{"formula": "Si2N2O", "sg": "Cmc21", "case": "vacancy of Si, net spin 1 μB at charge -1 and 0 μB at charge -2, in a metastable form at charge -1", "xc": "HISS", "remark": "one charge is never the lowest (negative U); such values missed their lab check", "ΔE_rel at q = -1, initial geometry q = -2 [eV]": 1.19, "Huang–Rhys factor in charge state -1, starting from the geometry of charge state -2": 17, "effective phonon frequency ħΩ for charge state -1 in the -1/-2 configuration coordinate diagram [meV]": 61, "ΔE_rel at q = -2, initial geometry q = -1 [eV]": 1.23, "Huang–Rhys factor in charge state -2, starting from the geometry of charge state -1": 17, "effective phonon frequency ħΩ for charge state -2 in the -1/-2 configuration coordinate diagram [meV]": 65}
{"formula": "β-gallium(III) oxide", "case": "C in an interstitial position (C_i), μ_tot(q = +3) = 1 μB, μ_tot(q = +2) = 0 μB, q = +3 in a metastable atomic configuration", "xc": "r2SCAN", "remark": "one charge is never the lowest (negative U); such values missed their lab check", "ΔE_rel at q = +2, initial geometry q = +3 [eV]": 2.12}
{"formula": "silicon", "case": "pair made of substitutional Se and a monovacancy (Se_Si–Vac_Si), μ_tot(q = 0) = 2 μB, μ_tot(q = -1) = 1 μB", "xc": "r2SCAN", "remark": "the spin is unsure; one charge would lose its carrier to a band; from an extrapolated curve; such values missed their lab check", "ΔE_rel at q = -1, initial geometry q = 0 [eV]": 0.13, "Huang–Rhys factor in charge state -1, starting from the geometry of charge state 0": 7.7}
{"formula": "monoclinic HfO2", "sg": "P21/c", "case": "Nb on Hf's site, net spin 0 μB at charge +1 and 1 μB at charge 0", "xc": "HSE06", "remark": "such values missed their lab check", "ΔE_rel at q = +1, initial geometry q = 0 [eV]": 0.92, "Huang–Rhys factor in charge state +1, starting from the geometry of charge state 0": 15, "effective phonon frequency ħΩ for charge state +1 in the +1/0 configuration coordinate diagram [meV]": 55, "ΔE_rel at q = 0, initial geometry q = +1 [eV]": 0.93, "Huang–Rhys factor in charge state 0, starting from the geometry of charge state +1": 16, "effective phonon frequency ħΩ for charge state 0 in the +1/0 configuration coordinate diagram [meV]": 53}
{"formula": "α-aluminum oxide", "case": "Ir-for-Al substitution (Ir_Al), μ_tot(q = -3) = 1 μB, μ_tot(q = -4) = 0 μB", "xc": "r2SCAN", "remark": "one charge is never the lowest (negative U); an unsure charge correction; such values missed their lab check", "ΔE_rel at q = -3, initial geometry q = -4 [eV]": 1.81, "ΔE_rel at q = -4, initial geometry q = -3 [eV]": 1.84}
{"formula": "aluminum nitride", "case": "Cd-for-Al substitution (Cd_Al), μ_tot(q = +1) = 2 μB, μ_tot(q = 0) = 1 μB", "xc": "HISS", "remark": "such values missed their lab check", "ΔE_rel at q = +1, initial geometry q = 0 [eV]": 0.62, "Huang–Rhys factor in charge state +1, starting from the geometry of charge state 0": 11, "effective phonon frequency ħΩ for charge state +1 in the +1/0 configuration coordinate diagram [meV]": 44, "ΔE_rel at q = 0, initial geometry q = +1 [eV]": 0.70, "Huang–Rhys factor in charge state 0, starting from the geometry of charge state +1": 12, "effective phonon frequency ħΩ for charge state 0 in the +1/0 configuration coordinate diagram [meV]": 51}
{"formula": "beta-silicon nitride", "sg": "P6_3/m, No. 176", "case": "Ge-for-N substitution (Ge_N), N site type: 3 × Si at mean 1.73 Å, spin polarization 1 μB at q = +2 and 0 μB at q = +1", "xc": "DD-r2SCAN", "remark": "one charge is never the lowest (negative U); such values missed their lab check", "ΔE_rel at q = +2, initial geometry q = +1 [eV]": 0.79, "Huang–Rhys factor in charge state +2, starting from the geometry of charge state +1": 13, "effective phonon frequency ħΩ for charge state +2 in the +2/+1 configuration coordinate diagram [meV]": 53, "ΔE_rel at q = +1, initial geometry q = +2 [eV]": 0.96, "Huang–Rhys factor in charge state +1, starting from the geometry of charge state +2": 14, "effective phonon frequency ħΩ for charge state +1 in the +2/+1 configuration coordinate diagram [meV]": 63}
{"formula": "wurtzite GaN", "sg": "P63mc", "case": "interstitial Pt, net spin 0 μB at charge +4 and 1 μB at charge +3", "xc": "HISS", "remark": "one charge is never the lowest (negative U); such values missed their lab check", "ΔE_rel at q = +4, initial geometry q = +3 [eV]": 1.04, "Huang–Rhys factor in charge state +4, starting from the geometry of charge state +3": 24, "effective phonon frequency ħΩ for charge state +4 in the +4/+3 configuration coordinate diagram [meV]": 40, "ΔE_rel at q = +3, initial geometry q = +4 [eV]": 1.06, "Huang–Rhys factor in charge state +3, starting from the geometry of charge state +4": 25, "effective phonon frequency ħΩ for charge state +3 in the +4/+3 configuration coordinate diagram [meV]": 39}
{"formula": "4H-SiC", "sg": "P63mc", "case": "Se on C's site, on the hexagonal site of C, net spin 0 μB at charge +2 and 1 μB at charge +1", "xc": "HSE06", "remark": "from an extrapolated curve; such values missed their lab check", "ΔE_rel at q = +1, initial geometry q = +2 [eV]": 0.39, "Huang–Rhys factor in charge state +1, starting from the geometry of charge state +2": 8.8}
{"formula": "IGZO", "sg": "P2/m, No. 10", "case": "pair made of an Al-for-Zn substitution and an O vacancy defect (Al_Zn–Vac_O), ordered-cation model, O site with local environment In×3, Zn×1, mean 2.12 Å, N↑ − N↓ equivalent to 0 μB at q = +3 and 1 μB at q = +2", "xc": "r2SCAN", "remark": "one charge is never the lowest (negative U); the pair isn't bound at some charges; such values missed their lab check", "ΔE_rel at q = +3, initial geometry q = +2 [eV]": 0.84, "Huang–Rhys factor in charge state +3, starting from the geometry of charge state +2": 32, "effective phonon frequency ħΩ for charge state +3 in the +3/+2 configuration coordinate diagram [meV]": 21, "effective phonon frequency ħΩ for charge state +2 in the +3/+2 configuration coordinate diagram [meV]": 18, "full width at half maximum of the emission band at 0 K for hole capture at charge +2 [eV]": 0.42}
{"formula": "alpha-quartz silicon dioxide", "case": "pair made of an As-for-Si substitution and an O vacancy defect (As_Si–Vac_O), μ_tot(q = +1) = 0 μB, μ_tot(q = 0) = 1 μB, q = +1 in a metastable atomic configuration", "xc": "HISS", "remark": "such values missed their lab check", "ΔE_rel at q = +1, initial geometry q = 0 [eV]": 2.02, "Huang–Rhys factor in charge state +1, starting from the geometry of charge state 0": 90, "effective phonon frequency ħΩ for charge state +1 in the +1/0 configuration coordinate diagram [meV]": 19, "ΔE_rel at q = 0, initial geometry q = +1 [eV]": 2.27, "Huang–Rhys factor in charge state 0, starting from the geometry of charge state +1": 97, "effective phonon frequency ħΩ for charge state 0 in the +1/0 configuration coordinate diagram [meV]": 20}
{"formula": "hexagonal lanthana", "sg": "P-3m1, No. 164", "case": "Zr-for-La substitution (Zr_La), μ_tot(q = 0) = 1 μB, μ_tot(q = -1) = 0 μB", "xc": "HSE06", "remark": "such values missed their lab check", "ΔE_rel at q = 0, initial geometry q = -1 [eV]": 0.85, "Huang–Rhys factor in charge state 0, starting from the geometry of charge state -1": 26, "effective phonon frequency ħΩ for charge state 0 in the 0/-1 configuration coordinate diagram [meV]": 25, "ΔE_rel at q = -1, initial geometry q = 0 [eV]": 0.71, "Huang–Rhys factor in charge state -1, starting from the geometry of charge state 0": 21, "effective phonon frequency ħΩ for charge state -1 in the 0/-1 configuration coordinate diagram [meV]": 25}